Calculated properties

formula & symmetry & case & theory & remark & result \\
\hline
3C-SiC & F-43m & interstitial Si, 3C polytype, charge 0, C2v symmetry, local vibrational mode: the 2nd highest of 4, mostly of atoms other than the defect's Si & r2SCAN & may lie within the host's longitudinal optical band & kinetic energy fraction of the mode localized on a C atom near the defect 0.37; fractional contribution to the mode kinetic energy from a C neighbour 1.77 Å away from the Si of the defect 0.36; fraction of the mode's kinetic energy on one Si atom 2.11 Å from the defect Si atom 0.07; fractional contribution of the defect's silicon atom to the kinetic energy of the mode 0.07 \\
corundum (alumina) & - & N substituting for O adjacent to Ga substituting for Al, charge -1, C1 symmetry, local vibrational mode: the only one & r2SCAN & - & fractional contribution of the defect's nitrogen atom to the kinetic energy of the mode 0.78; fraction of the mode's kinetic energy on one Al atom 1.82 Å from the defect N atom 0.06; fractional contribution to the mode kinetic energy from a Ga neighbour 1.83 Å away from the N of the defect 0.02; vibration angle of the defect's N atom with respect to the c-axis 49 ° \\
o-hafnium oxide & Pca21 & N substituting for O adjacent to N substituting for O, charge +3, at a 3-fold site of O and a 4-fold site of O, C1 symmetry, local vibrational mode: the only one, mainly a stretch of N-N & r2SCAN & - & kinetic energy distribution (KED) fraction for one of the two N atoms in the defect 0.52; E_kin(atom)/E_kin(mode) for the other of the two N atoms in the defect 0.48 \\
2H-WSe2 & P63/mmc & N on Se's site next to Ta on W's site, 2H polytype, at the measured lattice, charge 0, Cs symmetry, local vibrational mode: the 4th highest of 4, mostly of atoms other than the defect's N, in a phonon gap & r2SCAN & - & fractional contribution to the mode kinetic energy from a Ta neighbour 2.01 Å away from the N of the defect 0.23; higher of the kinetic energy distribution (KED) fractions for the 2 tungsten atoms 1.99 Å from the defect's nitrogen 0.20; kinetic energy fraction of the mode localized on the smaller contributor of the 2 W neighbors at 1.99 Å from the defect N 0.19 \\
wurtzite aluminum nitride & - & Ca substituting for Al adjacent to B substituting for Al, charge +1, C1 symmetry, local vibrational mode: the 2nd highest of 2 & r2SCAN & may lie within the host's longitudinal optical band & fractional contribution of the defect's boron atom to the kinetic energy of the mode 0.54; fraction of the mode's kinetic energy on an N atom 1.54 Å from the defect's B (larger fraction of 2 such atoms) 0.10; fraction of the mode's kinetic energy on an N atom 1.54 Å from the defect's B (smaller fraction of 2 such atoms) 0.10; fraction of the mode's kinetic energy on one N atom 1.45 Å from the defect B atom 0.05; vibration angle of the defect's B atom with respect to the c-axis 90 ° \\
HZO & Pc & N substituting for O adjacent to La substituting for Zr, polar orthorhombic phase, Hf and Zr in alternate (001) planes, charge 0, at a 3-fold site of O, C1 symmetry, local vibrational mode: the only one, mainly a stretch of O-N & r2SCAN & may lie within the host's longitudinal optical band & fractional contribution of the defect's nitrogen atom to the kinetic energy of the mode 0.53; fraction of the mode's kinetic energy on one O atom 1.53 Å from the defect N atom 0.41 \\
alpha-quartz GeO2 & P3121 & Si on Ge's site next to Y on Ge's site, charge -1, C1 symmetry, local vibrational mode: the 5th highest of 7, in a phonon gap & r2SCAN & the structure may be metastable in r2SCAN & fraction of the mode's kinetic energy on one O atom 1.58 Å from the defect Si atom 0.23; fraction of the mode's kinetic energy on an O atom 1.64 Å from the defect's Si (larger fraction of 2 such atoms) 0.22; fraction of the mode's kinetic energy on one O atom 1.65 Å from the defect Si atom 0.17; fractional contribution of the defect's silicon atom to the kinetic energy of the mode 0.15; fraction of the mode's kinetic energy on an O atom 1.64 Å from the defect's Si (smaller fraction of 2 such atoms) 0.08; kinetic energy fraction of the mode localized on an Y atom near the defect 0.02 \\
wurtzite gallium nitride & P63mc & Sc substituting for Ga adjacent to B substituting for Ga, charge +1, Cs symmetry, local vibrational mode: the 7th highest of 8, in a phonon gap & r2SCAN & - & fraction of the mode's kinetic energy on one N atom 1.49 Å from the defect B atom 0.33; fractional contribution of the defect's boron atom to the kinetic energy of the mode 0.20; fraction of the mode's kinetic energy on an N atom 1.53 Å from the defect's B (larger fraction of 2 such atoms) 0.13; fraction of the mode's kinetic energy on an N atom 1.53 Å from the defect's B (smaller fraction of 2 such atoms) 0.13 \\
zinc-blende boron nitride & - & B self-interstitial, charge -1, Cs but nearly C2v symmetry, local vibrational mode: the 2nd highest of 3, mostly of atoms other than the defect's B & r2SCAN & - & fraction of the mode's kinetic energy on one N atom 1.32 Å from the defect B atom 0.54; mode kinetic energy fraction on the larger contributor of 2 nearby B atoms 0.22; modal KE fraction (nearby B, lower value of 2) 0.15; fractional contribution of the defect's boron atom to the kinetic energy of the mode 0.03 \\
monoclinic zirconia & P21/c & Si substituting for Zr adjacent to Hf substituting for Zr, charge -1, C1 symmetry, local vibrational mode: the 2nd highest of 2, mainly a stretch of O-Si & r2SCAN & may lie within the host's longitudinal optical band & fraction of the mode's kinetic energy on one O atom 1.66 Å from the defect Si atom 0.66; fractional contribution of the defect's silicon atom to the kinetic energy of the mode 0.21 \\
cuprous oxide & Pn-3m & H interstitial defect adjacent to Na substituting for Cu, charge +1, C1 symmetry, local vibrational mode: the 4th highest of 6, mostly of atoms other than the defect's H, in a phonon gap & r2SCAN & the structure may be metastable in r2SCAN & fraction of the mode's kinetic energy on one O atom 0.98 Å from the defect H atom 0.68; fractional contribution of the defect's hydrogen atom to the kinetic energy of the mode 0.08; kinetic energy fraction of the mode localized on a Cu atom near the defect 0.06 \\
2H-MoS2 & P63/mmc & N on S's site next to Se on S's site, 2H polytype, at the measured lattice, charge 0, C1 symmetry, local vibrational mode: the highest of 4 & r2SCAN & - & fractional contribution of the defect's nitrogen atom to the kinetic energy of the mode 0.87; higher of the kinetic energy distribution (KED) fractions for the 2 molybdenum atoms 2.00 Å from the defect's nitrogen 0.03; kinetic energy fraction of the mode localized on the smaller contributor of the 2 Mo neighbors at 2.00 Å from the defect N 0.03; fractional contribution to the mode kinetic energy from a Mo neighbour 2.01 Å away from the N of the defect 0.02; vibration angle of the defect's N atom with respect to the c-axis 4 ° \\
cubic indium oxide & - & vacant O site adjacent to Si substituting for In, charge +3, C1 symmetry, local vibrational mode: the 3rd highest of 4, mainly a stretch of O-Si & r2SCAN & - & fraction of the mode's kinetic energy on an O atom 1.69 Å from the defect's Si (larger fraction of 2 such atoms) 0.65; fractional contribution of the defect's silicon atom to the kinetic energy of the mode 0.17; fraction of the mode's kinetic energy on an O atom 1.69 Å from the defect's Si (smaller fraction of 2 such atoms) 0.10; fraction of the mode's kinetic energy on one O atom 1.66 Å from the defect Si atom 0.02 \\
cubic yttrium oxide & Ia-3 & N substituting for O adjacent to Ca substituting for Y, charge +3, C1 symmetry, local vibrational mode: the 2nd highest of 3, an asymmetric O-N-O stretch & r2SCAN & - & fractional contribution of the defect's nitrogen atom to the kinetic energy of the mode 0.61; fraction of the mode's kinetic energy on one O atom 1.39 Å from the defect N atom 0.21; fraction of the mode's kinetic energy on one O atom 1.36 Å from the defect N atom 0.14; angular deviation from ⟨110⟩ of the motion of the nitrogen atom in the defect 13 ° \\
zinc-blende indium phosphide & - & Si substituting for In adjacent to N substituting for P, charge +1, C3v symmetry, local vibrational mode: the 4th highest of 6, mostly of atoms other than the defect's Si and N, 2-fold degenerate, in a phonon gap & r2SCAN & - & largest single-atom fractional contribution to the mode kinetic energy among the 3 P neighbors 2.37 Å away from the Si of the defect 0.27; squared amplitude of the normalized mass-weighted eigenvector on a P atom 2.37 Å from the defect Si, 2nd largest of 3 such values 0.27; kinetic energy fraction of the mode localised on the 3rd largest contributor of the 3 P neighbours at 2.37 Å from the defect Si 0.26; fractional contribution of the defect's nitrogen atom to the kinetic energy of the mode 0.03 \\
zinc-blende CdTe & F-43m & Na on Cd's site next to interstitial H, charge 0, C3v symmetry, local vibrational mode: the 4th highest of 4, mostly of atoms other than the defect's H and Na, 2-fold degenerate & r2SCAN & may lie within the host's longitudinal optical band & largest single-atom fractional contribution to the mode kinetic energy among the 3 Cd neighbors 3.23 Å away from the Na of the defect 0.09; squared amplitude of the normalized mass-weighted eigenvector on a Cd atom 3.23 Å from the defect Na, 2nd largest of 3 such values 0.09; kinetic energy fraction of the mode localised on the 3rd largest contributor of the 3 Cd neighbours at 3.23 Å from the defect Na 0.08; largest single-atom fractional contribution to the mode kinetic energy among the 3 Te neighbors 3.00 Å away from the Na of the defect 0.08; squared amplitude of the normalized mass-weighted eigenvector on a Te atom 3.00 Å from the defect Na, 2nd largest of 3 such values 0.08; kinetic energy fraction of the mode localised on the 3rd largest contributor of the 3 Te neighbours at 3.00 Å from the defect Na 0.08 \\